Computed values

formula  space group  case  method  remark  mean electron mass [electron masses]
trigonal SnSSe  P3m1  sheet, 2-layer-thick film  LDA  -  0.32
In3GaScAlN6  Cm  -  WC  -  0.16
Al5AsSb4  Cm  -  PBEsol  -  0.31
ScInAl2O6  R3  -  vdW-DF-cx  -  0.39
tetragonal HfZrTiGeO8  I-4  -  r2SCAN  -  2.33
NaLiS2  C2/m  -  PBE  -  0.55
cubic BaPbZrSnO6  F-43m  -  WC  doubtful  0.38
monoclinic ordered In0.75Ga0.25Se  Pm  sheet, 2-layer-thick film  r2SCAN+D3(BJ)  -  0.17
Te5Se  P2  -  PBE  doubtful: the gap is so narrow that the bands may be inverted  0.07
PbBr2  P63mc  sheet, 3 layers  rVV10  -  0.31
trigonal ordered LiSe0.25S0.75  P3m1  -  r2SCAN  -  0.49
tetragonal ZnInGaTe4  I-4  -  PW91  -  0.09
alpha-MoO3  Pnma  -  LDA  -  0.70
rhombohedral ordered WSe1.75S0.25  R3m  sheet, 1 ML  r2SCAN+D3(BJ)  -  0.34
tetragonal ordered AlSb0.5P0.5  P-4m2  -  PBEsol  -  0.23
monoclinic Mn2BiSbSe4I2  Cm  -  SCAN  -  0.38
trigonal K2Sn2AsSb  P3m1  -  PBE  doubtful: the gap is so narrow that the bands may be inverted  0.60
Cd6S3TeSe2  P31m  -  PBE  -  0.08
rhombohedral Sb2S3  R-3m  sheet, 2-layer-thick film  PBE+D3(BJ)  -  0.15
SnSiO4  P21  -  mBJ  -  0.85
trigonal ScGe2SbSe5  P3m1  -  rSCAN  doubtful  0.31
monoclinic InGaAl2O6  Cm  -  r2SCAN+D4  -  0.32
monoclinic ordered GaTe0.5Se0.5  Cm  -  PBE+D3(BJ)  -  0.23
3R-MoS2  R3m  sheet, 1 layer  r2SCAN+D3(BJ)  -  0.43